Within rSCAN, the (001) surface of RhSn (P213) (10.2 Å film) is found to have an electronic DOS in a window of about ±0.2 eV centered on the Fermi energy of 0.494 states/eV per atom.
A (100) film of TaTiSi2 (about 7 Å thick (on the ordered crystal's own axes)) was studied in SCAN, where its electronic DOS in a window of about ±0.2 eV centered on the Fermi energy equals 0.648 states/eV per atom.
Within DFT-PBEsol, tungsten mononitride (P6_3mc) is found to have an electronic DOS in a window of about ±0.2 eV centered on the Fermi energy of 0.672 states/eV per atom and a ⟨vF⟩ of 4.001 10⁵ m/s.
Ni2GeSi (Pmm2) was studied in DFT-PBEsol, where its electronic DOS in a window of about ±0.2 eV centered on the Fermi energy equals 0.308 states/eV per atom and its ⟨vF⟩ equals 5.836 10⁵ m/s.
The (10-10) face of dihafnium sulfide (P6_3/mmc) (8.8-Å-thick slab) was studied in vdW-DF-cx, where its electronic DOS in a window of about ±0.2 eV centered on the Fermi energy equals 0.888 states/eV per atom.
Within DFT-PBE, the (11-20) face of CoNiAl (P3m1) (3.9-Å-thick slab) is found to have an electronic DOS in a window of about ±0.2 eV centered on the Fermi energy of 1.327 states/eV per atom, a spin polarization near the Fermi level of -46.77 % and a maximum local spin moment of 1.675 μ_B.
The (010) face of Ti2VCN2 (Immm) (8.3-Å-thick slab) was studied in DFT-PBEsol, where its electronic DOS in a window of about ±0.2 eV centered on the Fermi energy equals 0.382 states/eV per atom.
Within RPBE, the (100) face of Pt2GeSi (Pmn2_1) (3.6-Å-thick slab) (remark: doubtful) is found to have an electronic DOS in a window of about ±0.2 eV centered on the Fermi energy of 0.456 states/eV per atom.
The (001) face of Ta4InTe4Se4 (F-43m) (5.5-Å-thick slab) was studied in DFT-r2SCAN, where its electronic DOS in a window of about ±0.2 eV centered on the Fermi energy equals 0.793 states/eV per atom.
The (111) face of NdPt3 (Pm-3m) (4.7-Å-thick slab) was studied in DFT (LDA) (remark: doubtful), where its electronic DOS in a window of about ±0.2 eV centered on the Fermi energy equals 4.004 states/eV per atom and its spin polarization near the Fermi level equals 78.12 %.
A (100) thin film of Ta3Ga2 (thickness of about 10 Å, with substitution of the outermost Ga by Pb) was studied in DFT-PBEsol, where its electronic DOS in a window of about ±0.2 eV centered on the Fermi energy equals 0.608 states/eV per atom.
Within DFT-PBE, the (11-20) surface of CaV2As2 (P-3m1) (7.9 Å film) is found to have an electronic DOS in a window of about ±0.2 eV centered on the Fermi energy of 0.749 states/eV per atom.
Within MS2, NbSSe (P6_3mc) is found to have an electronic DOS in a window of about ±0.2 eV centered on the Fermi energy of 0.880 states/eV per atom.
Within vdW-DF-cx, a (001) thin film of FeCo3 (roughly 8 Å in thickness, a {111} face of the cubic parent, outermost iron substituted with copper) is found to have an electronic DOS in a window of about ±0.2 eV centered on the Fermi energy of 1.129 states/eV per atom, a spin polarization near the Fermi level of -69.72 % and a maximum local spin moment of 1.665 μ_B.
The (010) face of HfPtGe2 (Pmn2_1) (11.5-Å-thick slab) was studied in DFT-PBEsol, where its electronic DOS in a window of about ±0.2 eV centered on the Fermi energy equals 0.534 states/eV per atom.
The (101) face of Zr4CuHg (P4/mmm) (12.4-Å-thick slab) was studied in vdW-DF-cx, where its electronic DOS in a window of about ±0.2 eV centered on the Fermi energy equals 1.034 states/eV per atom.